DFT results

## Sc:Hf0.5Zr0.5O2 in the antipolar Pbca phase, 6.25 cation% Sc, with compensating V_O on 1.56% of O sites, clamped to the polar phase's (001) plane at +3% biaxial strain, in its own lowest orientation, one quasi-random Hf15Zr15Sc2O63 cell
r2SCAN+rVV10 results
mean Bader charge of Sc: 2.12 e
mean Bader charge of Hf: 2.73 e
mean Bader charge of Zr: 2.69 e
mean Bader charge of O: -1.36 e

## amorphous InGaZnO4, O atom (neighbours Zn at 1.92 Å (which has 4 O), In at 2.06 Å (5 O), In at 2.18 Å (6 O); 2.48 Å from the defect) at interstitial H (charge 0; as H on metal; nearest metals Zn at 1.7 Å, Zn at 1.8 Å, In at 2.4 Å, Zn at 2.5 Å and In at 3.2 Å)
r2SCAN meta-GGA results
remark: a learned potential made the glass; this form is never the stable one in HSE06
net s spin on the atom (in its PAW sphere): 0.003 electrons
net p spin on the atom (in its PAW sphere): 0.097 electrons

## adlayer of PhMe on Mo(110), 1.75 nm² cell
RPBE//rev-vdW-DF2 results
remark: not checked against measurements
mean adsorption energy per adsorbate (negative if bound) (0.6 per nm²): -0.88 eV
mean adsorption energy per adsorbate (negative if bound) (1.1 per nm²): -0.82 eV
mean adsorption energy per adsorbate (negative if bound) (1.7 per nm²): -0.71 eV
mean adsorption energy per adsorbate (negative if bound) (2.3 per nm²): -0.48 eV

## wurtzite AlN with 12.5% Zn and 12.5% Si on the cation sublattice, stress-free, one quasi-random Al36Zn6Si6N48 cell
DFT (PBEsol) results
remark: not checked against measurements
lattice constant a: 3.108 Å
lattice constant c: 5.004 Å